Computed values

## monoclinic Co7Ge3 (C2/m, no. 12)
r2SCAN meta-GGA results
elastic constant C46: -19.0 GPa

## monoclinic Rb2IrCl4F2 (C2/m, no. 12)
r2SCAN+rVV10 results
first-neighbor distance r(Ir–F): 1.94 Å
first-neighbor distance r(Ir–Cl): 2.33 Å
first-neighbor distance r(Rb–F): 2.87 Å

## Ba3Ta2MoO9 (P-3m1)
r2SCAN+U results
Mo quadrupolar coupling magnitude: 0.178 MHz
highest nuclear quadrupole resonance frequency of molybdenum: 0.053 MHz

## triclinic Lu4Hf3O12 (P-1, no. 2)
r2SCAN meta-GGA results
density-of-states mass of conduction electrons: 1.3 mₑ
300 K effective density of conduction-band states NC: 3.8e+19 cm^-3
energy distance from the lowest conduction band to the next: 0.19 eV
hole mass: 12 mₑ
effective hole mass for density of states calculations: 11 mₑ
300 K effective density of valence-band states NV: 9.7e+20 cm^-3